Simulation summary

- Sn2Cd3S2Te3 (No. 12), at the lattice parameters of Sn2Ge3S2Te3: PBEsol ⟨dNN⟩ 2.852 Å, d_avg (Cd site to first-shell neighbours) 2.913 Å
- TaNb2 (No. 63): r2SCAN minimum optical phonon frequency ω_min at the Γ point (imaginary modes negative) 92.15 cm⁻¹
- ordered AlP0.2Sb0.8 (No. 82), under biaxial strain of -2.4% in the (001) plane: LDA calculated band gap 0.97 eV
- wolframite-type zinc tungsten oxide, +1% axial strain in the [010] direction: PBEsol strain-induced change in total energy 0.462 meV per atom, applied uniaxial stress (σ > 0 for tension) 1.344 GPa
- BaPbBO3Br (P3): SevenNet-0 (machine-learned potential) formation energy -2.25 eV atom⁻¹
- silver aluminium diselenide (AgAlSe2) (No. 156), +0.75% axial strain in the [1-100] direction: CHGNet 0.3.0 (machine-learned potential) minimum optical phonon frequency ω_min at the Γ point (imaginary modes negative) 35.82 cm⁻¹
- Ba3RhO6 (No. 12): HSE12s (remark: not the ground state) net spin moment 0.30 μB/atom
- ordered Sr0.75Ca0.25H2 (No. 139): PBEsol (remark: doubtful: the gap is so narrow that the bands may be inverted) hole eff. mass (directional harmonic avg.) 0.293 m₀
- ZnSiN2 (I-42d), -1% biaxial strain in the (110) plane: PBEsol minimum optical phonon frequency ω_min at the Γ point (imaginary modes negative) 178.6 cm⁻¹, ε∞ (isotropic average) 5.242, directionally averaged long-wavelength refractive index 2.289; vs expt.: ZnSiN2 (Pna21): refractive index 2.205 (film, at 676.4 nm, along c, TE max guided mode, assumed to be n_z)
- BeCdZn2S4 (No. 160): WC (remark: doubtful: it includes the strain energy of another functional's geometry) formation energy -0.77 eV atom⁻¹
- Y2OSeF2 (No. 166): r2SCAN atomic volume 15.6 Å³/atom
- SiC3O8 (C2): r2SCAN me* 2.86 m₀
- MnHfN2 (No. 156): LDA calculated band gap 0.00 eV
- Rb2SnGeSbBi (No. 8): PET-OMat-S+D3(BJ) (machine-learned potential) G_VRH 12.90 GPa, polycrystalline Young's modulus (Hill) 32.88 GPa, highest phonon frequency at q = 0 for the cell used in the calculation 196.2 cm⁻¹, ΔE_mix vs. P3m1 Rb2Sn2SbBi and P3m1 Rb2Ge2SbBi 4.165 meV per atom, Poisson's ratio from the Hill-averaged bulk and shear moduli 0.274, longitudinal sound velocity vl (polycrystalline) 2.828 km/s
- ordered Al0.25In0.75 (No. 194): rev-vdW-DF2 (remark: doubtful: it includes the strain energy of another functional's geometry) formation energy 0.13 eV atom⁻¹
- Sc2ZrPdPt2 (No. 15): PET-OMat-S (machine-learned potential) compression modulus 129 GPa
- ScRhPd2 (No. 123): HSE06 compression modulus 169 GPa
- PtCoO2 delafossite, under an applied pressure of 15 GPa: r2SCAN atomic volume 9.8 Å³/atom
- alpha-cristobalite germanium(IV) oxide: HSE06+BSE Eb^exc of the direct-exciton ground state 0.847 eV, index of refraction at 589 nm (excitons included) 1.774; vs expt.: GeO2 (quartz, P3121): refractive index 1.735
- MgCd2O3 (No. 164): PBEsol+U calculated smallest valence-to-conduction band gap at the same k-point 0.610 eV
- Cu2InGaTe4 (No. 121), under biaxial strain of +1.5% in the (001) plane: PBEsol strain-induced change in total energy 2.356 meV per atom, average of the two in-plane principal stresses (tension taken as positive) 0.895 GPa
- rock-salt thallium monobromide: r2SCAN+rVV10 calculated smallest valence-to-conduction band gap at the same k-point 2.316 eV; vs expt.: TlBr (CsCl structure, Pm-3m): smallest direct gap 3.02 eV (4.2 K, X6+ to X6-)
- Sr2ScNbO6 (No. 12): PBEsol compression modulus 160 GPa
- Zr2AgAuZn2 (Amm2): r2SCAN DOS within ~0.4 eV of EF 0.566 states/eV per atom, highest phonon frequency at q = 0 for the cell used in the calculation 228.4 cm⁻¹, ΔE_mix vs. P-6m2 ZrAgZn and P-6m2 ZrAuZn -1.985 meV per atom